DFT results

Sr5Cu2O8 (I4/mmm), (101) surface / r²SCAN (remark: on (101), next to O and Sr) / r2SCAN energy of H<sub>2</sub> fragments coadsorbed on neighboring sites -0.29 eV
Zr<sub>6</sub>CoAs<sub>2</sub> (P-62m), (11-20) surface / r²SCAN (remark: on the second side of (11−20), next to Zr) / r2SCAN energy of H<sub>2</sub> fragments coadsorbed on neighboring sites -2.13 eV
ε-Ti<sub>2</sub>N, (110) surface / r²SCAN (remark: on (110), next to Ti) / r2SCAN energy of H<sub>2</sub> fragments coadsorbed on neighboring sites -2.34 eV
orthorhombic GdAlO<sub>3</sub>, (010) surface / r²SCAN (remark: on (010), next to Gd and O) / r2SCAN energy of H<sub>2</sub> fragments coadsorbed on neighboring sites -0.40 eV
Ca<sub>3</sub>GaO (Pm-3m), (100) surface / r²SCAN (remark: on the Ca2O side of (100), nearest to Ca and Ga) / r2SCAN energy of H<sub>2</sub> fragments coadsorbed on neighboring sites -1.12 eV
NbMnGe (P-62m), (11-21) surface / r²SCAN (remark: on the MnGe side of (11−21), nearest to Mn) / r2SCAN energy of H<sub>2</sub> fragments coadsorbed on neighboring sites -1.59 eV
Cu<sub>2</sub>CdGeTe<sub>3</sub>Se (Cm), (010) surface / r²SCAN (remark: on (010), next to Cd, Cu and Te) / r2SCAN energy of H<sub>2</sub> fragments coadsorbed on neighboring sites 0.34 eV
Ag<sub>2</sub>ZnGeTe<sub>4</sub> (I-4), (110) surface / r²SCAN (remark: on (110), next to Ag, Te and Zn) / r2SCAN energy of H<sub>2</sub> fragments coadsorbed on neighboring sites 0.18 eV